{"compound": "a-InGaZnO₄ surface at a coverage of 6.9 OH/nm²", "system": "band of the rock of SiH3 bonded to O (2 modes per cell) at the reacting site before the step O-H* + O-SiH3* → (O)2SiH2* + H2 (earlier: SiH3(NiPr2) binds at O-H and loses NiPr2 as HNiPr2), 1.2 nm² cell", "method": "DFT-PBEsol", "remark": "not checked against measurements; one small patch, and a learned potential made the glass; rough, from few k-points", "infrared intensity (per cell, summed over both in-plane directions) [km/mol]": 70}
{"compound": "a Si vacancy near the interface of SiO2 on the polar faces of 4H-SiC (model 4)", "system": "1.3 Å into the 4H-SiC from interface 2, the C face, (000-1), of 4H-SiC against SiO2, at a site bonded to 4 C, Fermi level at the VBM of 4H-SiC, against Si", "method": "DFT-r2SCAN", "remark": "one site in one model; not checked against measurements", "formation energy (charge -3) [eV]": 12.55}
{"compound": "complex between the products WBr₃F₂ and HBr of the gas-phase WBr₄F + HF protolysis", "system": "doublet", "method": "r2SCAN-D4//ωB97X-D3(BJ)", "remark": "not checked against measurements; strong spin-orbit coupling is left out", "enthalpy at 298 K relative to the separated reactants [kJ/mol]": -56.0}
{"compound": "m-hafnia", "system": "phosphorus in an interstitial position, charge +3, no free-carrier scattering, 1e20 defects/cm³, averaged over directions", "method": "HSE06 (partly with r2SCAN force constants) + T-matrix and Boltzmann transport", "remark": "the same calculation in r2SCAN missed its lab check on dopants that give free carriers; the defect's scattering is probably a little low; the host's anharmonic force constants fit less well than usual", "lattice thermal conductivity at 300 K (with only the defect's force-constant change, as if it had no mass) [W/(m K)]": 9.66}
{"compound": "Ge(100)-p(2×2) (clean, buckled dimers)", "system": "C atom (bonded to H, N and 2 C; one of 2 alike) of intact adsorbed SiH3(NiPr2), coverage 0.78 per nm²", "method": "r2SCAN ΔSCF on r2SCAN+rVV10 geometries", "remark": "its lab check passed, but had no case like this", "core-level C 1s binding energy (from the vacuum level of the adsorbate-free surface, calibrated to one measured line) [eV]": 291.02}
{"compound": "WSi₂(001)/Pca2_1-HfO₂(001)/WSi₂(001) junction in short circuit with Si termination of both electrodes", "system": "8 cation planes thick, tetragonal WSi2 strained to fit the film, abrupt single-domain model, polarization counted from cubic fluorite, polarized from bottom to top, with one O moved from the film's outermost layer into the electrode at the bottom interface, one per 52 Å², neutral cell, planes counted from the interface that the polarization points away from", "method": "r2SCAN+rVV10", "remark": "not checked against measurements", "out-of-plane polar cation-anion offset in cation plane 2 [Å]": 0.32, "out-of-plane polar cation-anion offset in cation plane 3 [Å]": 0.33, "out-of-plane polar cation-anion offset in cation plane 4 [Å]": 0.33, "out-of-plane polar cation-anion offset in cation plane 5 [Å]": 0.34, "out-of-plane polar cation-anion offset in cation plane 6 [Å]": 0.34, "out-of-plane polar cation-anion offset in cation plane 7 [Å]": 0.35}
{"compound": "Mo3Si", "space_group": "Pm-3n", "system": "Ga migration by the vacancy mechanism, on Mo's site, paired with a vacancy of Mo", "method": "optB86b-vdW on r2SCAN geometries", "remark": "not checked against measurements; an upper bound; activation energies built on it missed their lab check", "migration barrier (in all three dimensions) [eV]": 2.32, "top of the highest hop in which the guest moves (above the lowest guest-vacancy pair) [eV]": 0.96}
{"compound": "gaseous BH2(OiPr)", "system": "name: isopropoxyborane", "method": "G0W0@ωB97X-D3(BJ)//ωB97X-D3(BJ)", "remark": "not checked against measurements", "binding energy of occupied level 12 (counted from the highest, with levels of like energy grouped) [eV]": 20.2, "binding energy of occupied level 13 (counted from the highest, with levels of like energy grouped) [eV]": 22.8, "binding energy of occupied level 14 (counted from the highest, with levels of like energy grouped) [eV]": 25.2, "binding energy of occupied level 15 (counted from the highest, with levels of like energy grouped) [eV]": 31.9}
{"compound": "OOH adsorbed on Rh(111) precovered with 9.9 CO per nm²", "system": "1.01 nm² cell", "method": "RPBE//rev-vdW-DF2", "remark": "the same calculation in rev-vdW-DF2 missed its lab check on clean surfaces; an adsorbed state may be short-lived; a bond is so stretched that an adsorbate may be little more than its pieces; includes a transfer of charge that depends on the cell, and is probably overstated", "change in adsorption energy from the clean surface (positive if weaker) [eV]": 0.81}
{"compound": "TiAl₂", "space_group": "Cmmm", "system": "complex of oxygen in an interstitial position and a vacant aluminum site, vacancy on the 2b Al site, with the a axis shorter than b", "method": "DFT-PBEsol", "remark": "not checked against measurements", "formation energy relative to that of O's most stable site (extreme Al-rich limit, where a native defect costs no energy) [eV]": 1.29, "formation energy relative to that of O's most stable site (extreme Ti-rich limit, where a native defect costs no energy) [eV]": 0.55, "formation energy relative to that of O's most stable site (chemical potentials midway between their two extremes) [eV]": 0.92}
{"compound": "Ta_Sc substitutional defect at the Σ3 (112)[11̄0] symmetric tilt GB in Al₃Sc (L1_2)", "system": "one solute atom per 1.64 nm²", "method": "RPBE", "remark": "not checked against measurements; the cut leaves faces that lie above the crystal's plain ones", "Rice-Wang change in the work of separation per solute atom (negative if embrittling) (solute at its most stable site on either fracture surface) [eV]": -0.03}
{"compound": "HfO₂-covered Ge(001)", "system": "O atom (bonded to 3 Hf at 2.06 to 2.19 Å; 3.7 Å from the defect's centre; 1.9 Å into the amorphous HfO2 from the interface) at a Ge dangling bond (backed by three Ge) (charge 0; spin moment 1 μB; 0.4 Å into the Ge from the interface) in a stack", "method": "HSE06 ΔSCF", "remark": "atoms' shifts narrowly missed their lab check; one small model of the interface; the mean of any spin-split line; includes a wider rearrangement of the stack", "core-level O 1s binding-energy shift (relative to the same atom without the defect) [eV]": 0.30}